{"formula": "low-density amorphous structure of InGaZnO4 at 4.75 grams per cubic centimetre", "case": "O atom (bonded to 2 In and 1 Ga; 3.18 Å from the defect) at interstitial H (charge +1; as a hydroxyl; nearest metals Ga at 2.4 Å, In at 2.7 Å, Zn at 2.9 Å, In at 2.9 Å and Zn at 3.2 Å)", "xc": "r2SCAN", "remark": "such values missed their lab check; a learned potential made the glass", "¹⁷O quadrupolar coupling constant C_Q [MHz]": 5.21, "quadrupolar asymmetry": 0.34}